Computed values

optB88-vdW//rev-vdW-DF2 predicts that CHNCH(ads) → CHNC(ads) + H(ads) on the Pt(111) surface (remark: not checked against measurements) has a surface reaction energy ΔE, each adsorbate in its own cell of 0.31 eV. rev-vdW-DF2 on r²SCAN+rVV10 geometries predicts that the reaction Ge-Ge + H2O → Ge-OH + H-Ge of one molecule with one Ge-Ge bond in GeSe (amorphous) (3 typical bonds, averaged) (remark: the same calculation in r2SCAN+rVV10 missed its lab check on reaction energies; a learned potential made the glass; many such bonds gave no path; at some sites the attacked bond doesn't fully break; at some sites it includes a lasting rearrangement of the glass) has a reaction energy relative to the gas-phase molecule and the pristine glass (negative = exothermic) of 0.94 eV.